First-principles data

When Lu2SnO (P4/nmm) (+1.5% uniaxial strain along [110]) is calculated with DFT-r2SCAN, the unit-cell edge length a is 4.426 Å, the lattice constant c is 8.525 Å, the ρ is 9.639 g/cm^3, the mean nearest-neighbour (NN) spacing is 2.470 Å, the minimum first-shell distance around O is 2.235 Å and the maximum first-shell O–neighbour separation r_max is 2.293 Å. When Rb2MgIBr3 (Immm) (at 1.5 GPa) is calculated with DFT-r2SCAN, the unit-cell edge length a is 5.218 Å, the unit-cell edge length b is 5.588 Å, the lattice constant c is 16.80 Å, the ρ is 3.810 g/cm^3 and the mean nearest-neighbour (NN) spacing is 2.843 Å.